Calculated properties

In<sub>3</sub>GaPSb<sub>3</sub> (R3m), (11-20) surface plane, 11.1 Å thick film | r²SCAN | surface energy σ 0.45 J/m²
LiMgBN<sub>2</sub> (I-4m2), (100) surface plane, 15.1 Å thick film | GGA-PBEsol | surface energy σ 0.73 J/m²
AuSnBi (P3m1), (11-20) surface plane, 4.2 Å thick film | PET-OMat-S (machine-learned potential) | surface energy σ 0.42 J/m²
CaLa<sub>2</sub>Ni<sub>4</sub>Ga<sub>2</sub> (C2/m), (010) surface plane, 8.3 Å thick film | GGA-PBEsol | surface energy σ 1.33 J/m²